compound  symmetry  system  method  remark  result
MnPt3O8  -  substitutional antimony impurity at the platinum site in a sheet, 1/9 substitution  DFT (PBEsol)  -  net spin magnetization integrated over the cell 8 Bohr magnetons; maximum spin magnetic moment on a single atom 2.485 Bohr magnetons
PbTi3O7  P21/m, No. 11  substitutional gold impurity at the lead site, 1/4 substitution  vdW-DF2  -  net spin magnetization integrated over the cell 0.998 Bohr magnetons; maximum spin magnetic moment on a single atom 0.477 Bohr magnetons
Zn3PBrI2  Pm, No. 6  substitutional gallium impurity at the zinc site (site 3 of 3), 1/12 substitution  r²SCAN+D4  -  net spin magnetization integrated over the cell 1 Bohr magnetons; maximum spin magnetic moment on a single atom 0.240 Bohr magnetons
MnHg3Se4  P-43m, No. 215  substitutional gold impurity at the manganese site, 1/4 substitution  HSE06 hybrid DFT  -  net spin magnetization integrated over the cell 14 Bohr magnetons; maximum spin magnetic moment on a single atom 4.453 Bohr magnetons
K4PbF6  R-3c  neutral K vacancy (8-fold site), 44-atom cell  DFT-LDA  -  net spin magnetization integrated over the cell 1 Bohr magnetons
wolframite-type MgWO4  P2/c, No. 13  substitutional iridium impurity at the tungsten site, 1/8 substitution  BLYP  -  net spin magnetization integrated over the cell 3 Bohr magnetons
NaSrRhF6  P312, No. 149  substitutional lanthanum impurity at the strontium site, with 25% lanthanum  WC  -  net spin magnetization integrated over the cell 1 Bohr magnetons; maximum spin magnetic moment on a single atom 0.381 Bohr magnetons
Cu2CdSnSe3Te  Cm, No. 8  substitutional nickel impurity at the copper site, with 25% nickel  r²SCAN+rVV10  -  net spin magnetization integrated over the cell 1.076 Bohr magnetons; maximum spin magnetic moment on a single atom 0.922 Bohr magnetons
MgAgAs-type TiPtGe  -  substitutional molybdenum impurity at the platinum site, 1/8 substitution  DFT-LDA  doubtful: the moment doesn't fit the electron count, so bands are partly filled on this k-mesh  net spin magnetization integrated over the cell 1.793 Bohr magnetons; maximum spin magnetic moment on a single atom 0.280 Bohr magnetons
AgRhF4  P21/c, No. 14  neutral rhodium vacancy, 24-atom supercell  r²SCAN+D3(BJ)-ATM  -  net spin magnetization integrated over the cell 2.997 Bohr magnetons; maximum spin magnetic moment on a single atom 0.447 Bohr magnetons
ScIn3GaN5  R3m, No. 160  neutral indium vacancy (site 2 of 3), 30-atom supercell  DFT (PBEsol)  -  net spin magnetization integrated over the cell 3 Bohr magnetons; maximum spin magnetic moment on a single atom 0.606 Bohr magnetons
reidite (ZrSiO4)  I41/a, No. 88  substitutional gold impurity at the zirconium site, with 12.5% gold  AM05  -  net spin magnetization integrated over the cell 1 Bohr magnetons; maximum spin magnetic moment on a single atom 0.372 Bohr magnetons